First-principles data

Formula & Space group & Case & Method & Remark & Result & lab value \\
\hline
BrCrS & Pmmn & two-dimensional (2D) nanosheet, 2-layer & LDA & - & CBM depth below vacuum 5.64 eV & - \\
C3NbTa2 & I4/mmm & - & PBEsol & - & a-axis lattice constant 3.141 Å; c-axis length 13.36 Å & - \\
defect chalcopyrite Ga2Se4Zn & - & - & PBE & - & calculated VBM–CBM gap 1.39 eV & band gap 2.2 eV (defect chalcopyrite, 298 K, approximate) \\
C2SiTi (11-20) & P3m1 & 4.9 Å slab & HSE06 & - & E_vac − E_VBM 4.63 eV & - \\
WC-type MoN (11-20) & P-6m2 & 5.7 Å slab & r²SCAN & - & mean density of states in a window of roughly ±0.2 eV centred on EF 0.363 states/eV per atom & - \\
TaMoS2Te2 & P-6m2 & - & PBE & - & mean density of states in a window of roughly ±0.4 eV centred on EF 0.556 states/eV per atom & - \\
CN3NbTi3 (010) & Cm & 7.5 Å slab & r²SCAN & doubtful: it includes the strain energy of another functional's geometry & surface energy 3.06 J/m^2 & - \\
GeLi2Zn & F-43m & - & PBEsol & - & formation energy per atom -0.33 eV per atom & - \\
MgTe & F-43m & neutral vacancy on the Mg sublattice, 32 atoms per supercell & PBE & doubtful & total spin magnetic moment of the cell 0.244 μ_B; max. atomic spin moment ms 0.024 μ_B & - \\
Mo & - & Pb at a substitutional site, substituted fraction x = 1/32 & r²SCAN & doubtful & substitution energy E_sub 2.01 eV & - \\
As3Ga2In & Cm & Sn incorporated on the Ga sublattice (site 1 of 2), 25% tin-substituted, +0.8% equibiaxial strain in (10-10) ∥ cubic {211} & PBE+D3 & - & calculated E_LUMO − E_HOMO 0.000 eV & - \\
3R-MoSSe & R3m & sheet, 1 layer & PBE & doubtful & E_vac − E_VBM 5.24 eV & - \\